Calculated properties

formula; symmetry; method; mean distance from Rb to its 9 nearest neighbours [Å]
RbAuTeSe2; C2/c, No. 15; r2SCAN meta-GGA; 3.680